According to ωB97X-D3(BJ), gaseous PtMe2(PMe3) (name: dimethyl(trimethylphosphine)platinum) has a shortest central atom–ligand distance d(Pt–C) of 2.005 Å, a maximum Pt–C distance (central atom to ligand) of 2.057 Å, an internuclear separation R(Pt–P) of 2.283 Å, a carbon–platinum–carbon angle of 91 deg, a smallest angle subtended at platinum by its carbon and phosphorus neighbours of 91 deg and a largest ∠C–Pt–P of 178 deg.